Computed values

(2×2)-O/Ru(0001) (0.25 ML, hcp hollow), C atom (bonded to 3 H and B; C-B 1.61 Å; one of 2 alike) of intact adsorbed BMe3, coverage 0.99 per nm² by PBEsol ΔSCF on r2SCAN+rVV10 geometries (remark: its lab check passed, but had no case like this) → C 1s core-level binding energy relative to EF (calibrated against one experimental peak) 282.49 eV
the gas-phase reaction AuMe(CNMe) → AuMe + CNMe, CNMe: methyl isocyanide by a collision-limit estimate on ωB97M-V//PBE0-D3(BJ) (remark: not checked against measurements) → upper bound on log10(k∞/s⁻¹) at 200 °C -1.1, upper bound on log10(k∞/s⁻¹) at 300 °C 2.2, upper bound on log10(k∞/s⁻¹) at 400 °C 4.4